With DFT (PBEsol), we obtain for rhombohedral double perovskite Ba2BiSbO6 (remark: without LO-TO splitting) a highest phonon wavenumber at q = 0 (without LO–TO splitting) of 656 1/cm.
With DFT (PBEsol), we obtain for hexagonal tantalum niobium nitride (Ta4NbN5) (P-6m2) a B_0 of 359 GPa.
Calculations on tetragonal Li-Zr-Pd-Ga compound LiZrPdGa (I-4m2) with DFT (PBEsol) yield a maximum phonon frequency at Γ (simulation cell) of 408.8 1/cm.
With DFT (PBEsol), we obtain for SrPtSi2 (R-3m) a minimum optical phonon frequency ω_min at the Γ point (imaginary modes negative) of 95.16 1/cm, a phonon contribution to the basal-plane electrical resistivity at 300 K of 18.42 micro-ohm cm, a phonon-limited resistivity along the c axis at 300 K of 36.29 micro-ohm cm, a total EPC strength λ of 0.414 and an electronic mean free path at T = 300 K of 8.831 nm.
With r2SCAN meta-GGA, we obtain for LiNbO3-type ZnSnO3 (R3c) (+0.75% uniaxial strain along [0001]) a volume per atom of 11.3 Å³/atom.
Calculations on tetragonal Y-Al compound Y2Al (I4/mcm) (lattice parameters set to Y2Ga values) with HSE06 hybrid DFT yield an electronic density of states near the Fermi level (within about 0.2 eV) of 1.080 states/eV per atom.
With TM, we obtain for rhombohedral CaSb2TiO6 (R3) an E_form of -2.24 eV per atom.
In experiments on ZnO (adamantine, P63mc), the band gap is 3.3 eV (300 K). With DD-RSH-CAM, we obtain for rock-salt ZnO (Fm-3m) a calculated energy band gap of 3.72 eV.
In experiments on Cu2Zn3 (phase not stated), the formation enthalpy is -16 kcal/mol (298 K). Calculations on rhombohedral Cu-Zn compound Cu2Zn3 (R-3m) with HSE06 hybrid DFT yield an E_form of -0.10 eV per atom.
With AM05, we obtain for orthorhombic lanthanum indium germanide (La2In3Ge) (Pmm2) a calculated energy band gap of 0.00 eV.
Calculations on RhAsTe (P213) with r2SCAN+D3(BJ)-ATM yield an E_form of -0.58 eV per atom.
With r2SCAN meta-GGA, we obtain for orthorhombic Zr-Ta-Ir-Rh compound Zr6Ta3Ir2Rh (Cmmm) ((100)-plane biaxial strain: +2.25%, cell clamped out of plane) an electronic density of states near the Fermi level (within about 0.4 eV) of 0.858 states/eV per atom, a ΔE vs. the undeformed cell of 20.22 meV/atom and an avg. in-plane stress (+ = tension) of 7.296 GPa.
Calculations on cubic V-Pd compound VPd3 (Pm-3m) (+2.25% [111] uniaxial strain, lateral dimensions fixed) with r2SCAN meta-GGA (remark: not the ground state) yield a ⟨d_NN⟩ of 2.741 Å, a minimum first-shell coordination distance d_min of Pd of 2.741 Å and a largest Pd–ligand distance in the first coordination shell of 2.783 Å.
Calculations on triclinic IBr3 (P-1) with PET-OMAD-S+D3(BJ) (machine-learned potential) (remark: without LO-TO splitting) yield a highest phonon wavenumber at q = 0 (without LO–TO splitting) of 222 1/cm.
Calculations on monoclinic LiSO3F (C2/m) (under biaxial strain of -0.75% in the (001) plane) with r2SCAN+D3(BJ) yield a ΔE vs. the undeformed cell of 0.262 meV/atom and an avg. in-plane stress (+ = tension) of -0.448 GPa.
Calculations on trigonal La-Au-Ag-Zn compound LaAu2AgZn2 (P-3m1) with MACE-MPA-0 (machine-learned potential) yield an elastic stiffness constant C44 of 22.35 GPa, a Poisson's ratio (Hill) of 0.342, a v_L (polycrystal) of 3.170 km/s, a transverse sound velocity v_t of the polycrystalline aggregate of 1.552 km/s and a Debye temperature Θ_D from the average sound velocity of 189.0 K.
Calculations on orthorhombic NaAu2PSe4 (I222) (at p = 1.5 GPa) with HSE06 hybrid DFT (remark: without LO-TO splitting) yield a highest phonon wavenumber at q = 0 (without LO–TO splitting) of 449 1/cm.
With r2SCAN meta-GGA, we obtain for orthorhombic Ti2CSi (Imm2) (remark: doubtful: the cells may differ in a second way, such as a distortion that only some of them made, so their differences needn't come from the stated change) a total EPC strength λ of 1.086 and an electronic mean free path at T = 300 K of 1.775 nm.
With DFT-LDA, we obtain for cubic Ca-Rh compound CaRh2 (Fd-3m) a volume per atom of 16.7 Å³/atom.
With DFT (PBEsol), we obtain for monoclinic Na4H2O2BrCl (Pm) (remark: doubtful) a hole effective mass (harmonic mean over directions) of 1.145 mₑ.
With HSE06 hybrid DFT, we obtain for CsGaS2-mC16 (C2/c) a calculated smallest valence-to-conduction band gap at the same k-point of 4.314 eV.
Calculations on monoclinic magnesium mercury zinc sulfide (MgHg2Zn3S6) (Cm) with r2SCAN meta-GGA yield an ε(0) of 10.9.
With LAK, we obtain for PbLaAuSeTe2 (Cmcm) (remark: doubtful: it includes the strain energy of another functional's geometry) an E_form of -0.93 eV per atom.
Calculations on triclinic In2Si2S3O3 (P1) (+2% uniaxial strain parallel to [001]) with HSE06 hybrid DFT yield a volume per atom of 17.4 Å³/atom.